Simulation summary

We ran scalar-relativistic r2SCAN on a pair of neutral Sn and Sb atoms in vacuum (different orbitals for different spins, lowest state found) and found that its expectation value of the S² operator with the atoms 0.35 Å apart is 0.76, its expectation value of the S² operator with the atoms 0.4 Å apart is 0.76, its expectation value of the S² operator with the atoms 0.45 Å apart is 0.76, its expectation value of the S² operator with the atoms 0.5 Å apart is 0.75, its expectation value of the S² operator with the atoms 0.6 Å apart is 3.76 and its expectation value of the S² operator with the atoms 0.7 Å apart is 3.76.

When the reaction Zn(acac)* → Zn* + acac* on Ir(111) (acac: acetylacetonate) is calculated with optB88-vdW//rev-vdW-DF2 (remark: this method puts whole depositions too far uphill), the reaction energy with each species adsorbed separately is 0.25 eV.

We ran HSE06 on r2SCAN geometries on an O atom (bonded to 2 In and 2 Zn; 3.04 Å from the defect) at an O vacancy holding one H (charge +1; as H on metal; the missing O was bonded to 1 In and 2 Ga; nearest metals Ga at 1.9 Å, Ga at 2.1 Å, In at 2.3 Å, Zn at 2.8 Å and Zn at 3.1 Å) in amorphous InGaZnO₄ (remark: such values missed their lab check; a learned potential made the glass; includes a lasting rearrangement of the glass) and found that its C_Q(¹⁷O) is 1.72 MHz.

When MoCl5 adsorbed on a full inhibitor layer of C6H6 (bound by C6H6 → C6H5* + ½ H2; 2.6 per nm²), less one molecule per cell, on Mo(110) (clean surface) (cell footprint 1.54 nm²) is calculated with r2SCAN+rVV10 (remark: not checked against measurements), the molecular adsorption energy (negative if bound) is -6.58 eV.

When Ge replacing Al next to N replacing O in corundum (aluminum oxide) (charge 0, atom: N with 1 Ge at 1.79 Å and 3 Al at 1.85 to 1.93 Å, part of the defect) is calculated with HSE06 ΔSCF on r2SCAN geometries (remark: such values missed their lab check), the N 1s BE shift referenced to the nitrogen-on-oxygen defect with charge -1 is 1.50 eV.

When the gas-phase dissociative ionization e⁻ + Hhfac → CF3CCHC(O)CF3 + OH⁺ + 2 e⁻ (parent molecule: hexafluoroacetylacetone (enol)) is calculated with PBE0-D3(BJ)//ωB97X-D3(BJ), the reaction threshold energy from thermochemistry at 0 K is 18.13 eV.

When a vacuum-separated HfO₂ (101) slab containing 8 cation planes and constructed from the non-centrosymmetric orthorhombic structure (space group Pca2_1) (c as the polar axis, biaxial strain of +1.5%, no adsorbates) is calculated with r2SCAN on r2SCAN+rVV10 geometries (remark: not checked against measurements), the bulk energy difference ΔE (equally strained parent crystal minus unstrained monoclinic P21/c) is 74.1 meV per cation.

We ran r2SCAN+rVV10 on a short-circuited TiN(111)/Al₀.₆₇Sc₀.₃₃N(0001)/TiN(111) capacitor with a wurtzite film and Ti-terminated electrodes (8 cation planes thick, ordered alloy with zigzag chains of the rarer cation, rock-salt TiN strained to fit the film, abrupt single-domain model, with 1/3 N removed for each outermost cation at its top interface, polarized toward the top interface) (remark: not checked against measurements; the electrode is strained by up to 5.6%; includes any change in the interface's reconstruction) and found that its energy change from the stoichiometric interface (relative to N2 at 0 K, uncorrected) is 3.48 eV per N removed.

We ran transition-state theory on optB88-vdW//r2SCAN+rVV10 (no better than guessing on published processes) on the initial uptake of HfCl4 with no inhibitor on bare W(110) as against amorphous SiO₂ with 4.1 × 10¹⁴ OH/cm² (precursor pressure of 10 Pa) (remark: r2SCAN+rVV10 missed its lab check on sticking probabilities; first steps on ideal surfaces, not a film's selectivity; one patch of a glass that a learned potential made; the slab has a lower form; this approach missed its lab check on selectivity; uptake on W(110) may be too high) and found that its log10 uptake rate on W(110) minus log10 uptake rate on SiO₂ at 150 °C is 0.0, its log10 uptake rate on W(110) minus log10 uptake rate on SiO₂ at 250 °C is 0.0 and its log10 uptake rate on W(110) minus log10 uptake rate on SiO₂ at 350 °C is 0.1.

We ran harmonic transition-state theory on RPBE//rev-vdW-DF2 on the elementary step CH₃C(C)CH* + * → CH₃CC* + CH* on Ni(111) and found that its log10(k_f/s⁻¹) at 200 °C is 2.5, its log10(k_f/s⁻¹) at 300 °C is 4.4, its log10(k_f/s⁻¹) at 400 °C is 5.8 and its log10 of the reverse rate constant in s⁻¹ at 300 °C, per site at unit coverages is 3.9.

We ran RPBE//rev-vdW-DF2 on cyclic CCHCH₂CH₂CHCH adsorbed on the Co(0001) surface (remark: the same calculation in rev-vdW-DF2 missed its lab check) and found that its reaction energy of formation from gaseous CH₄ and gaseous H₂ is 7.90 eV.

When the reaction O-H* + Hf(NEtMe)4 → O-Hf(NEtMe)3* + HNEtMe (Hf(NEtMe)4 = tetrakis(ethylmethylamido)hafnium) on dried amorphous SiO2, with strained, exposed Si and 1.4 free OH per nm² (1.45 nm² cell, gas at 10 Pa) is calculated with transition-state theory on HSE06-D3(BJ)//r2SCAN+rVV10 (remark: r2SCAN+rVV10 missed its lab check on sticking probabilities; no saddle was found; one patch of a glass that a learned potential made; the path is probably at a poor site; the slab has a lower form; with estimated vibrations), the log10(r_net / s⁻¹) per site at 150 °C, competing reactions neglected is -3.5, the log10(r_net / s⁻¹) per site at 250 °C, competing reactions neglected is -0.1, the log10(r_net / s⁻¹) per site at 350 °C, competing reactions neglected is 2.1 and the log10(r_net / s⁻¹) per site at 450 °C, competing reactions neglected is 3.5.

When the reaction Mo(NMe2)4 → Mo(NMe2)3* + NMe2* (Mo(NMe2)4 = tetrakis(dimethylamido)molybdenum) at a full inhibitor layer of (dimethylamino)trimethylsilane (bound by SiMe3(NMe2) → SiC5H14N* + ½ H2; 2.0 per nm²), less one molecule per cell, on W(110) (clean surface) (cell footprint 1.48 nm², gas pressure set to 10 Pa) is calculated with transition-state theory on r2SCAN+rVV10 (remark: not checked against measurements; the product can fall back, so it assumes a further step that takes 1 s; with estimated vibrations), the log10(r_net / s⁻¹) per site at 150 °C, competing reactions neglected is -1.0, the log10(r_net / s⁻¹) per site at 250 °C, competing reactions neglected is -0.6 and the log10(r_net / s⁻¹) per site at 350 °C, competing reactions neglected is -0.3.

When the reaction [C5H7O2]* + HfCpCl3 → Cl* + [C5H7O2]Hf(C5H5)Cl2 (HfCpCl3 = trichloro(cyclopentadienyl)hafnium) at a full inhibitor layer of acetylacetone (enol) (bound by Hacac + NH2* → C5H7O2* + NH3; 3.4 per nm²), less one molecule per cell, on NH₂/NH-terminated amorphous Si₃N₄ (4.3 NH₂/nm², 4.3 NH/nm²) (cell footprint 1.16 nm², gas pressure set to 10 Pa) is calculated with transition-state theory on rev-vdW-DF2//r2SCAN+rVV10 (remark: not checked against measurements; its edge-sharing tetrahedra may be unusually reactive; one patch of a glass that a learned potential made; the slab has a lower form; with estimated vibrations), the log10 k_fwd (k_fwd in s⁻¹, adsorbed reactant) at 250 °C is -9.6.

When CsCl-type YRh (r2SCAN-optimized geometry) is calculated with HSE06 + Boltzmann transport with a constant mean free path (remark: not checked against measurements), the orbital MR (B ⊥ I, Bλ = 100 T nm, three-axis average) is 3.4 %, the orbital MR (B ⊥ I, Bλ = 1000 T nm, three-axis average) is 64 %, the longitudinal orbital MR (three-axis average, field × mean free path = 100 T nm) is 0.31 % and the longitudinal orbital MR (three-axis average, field × mean free path = 1000 T nm) is 4.0 %.

When gaseous BCl(NH2) (name: amidochloroboron) is calculated with ωB97M-V without VV10//ωB97X-D3(BJ), the total dipole moment is 2.61 D.